Computed values

Formula, Symmetry, Case, Method, Remark, "Energy of N2's fragments side by side by a learned potential, which relaxed the structures [eV]"
MgTi3Ni4, R-3m, (0001) surface, "PET-MAD, on structures that it relaxed and DFT didn't", "on the Ni side of (0001), next to Ni and Ti", -3.73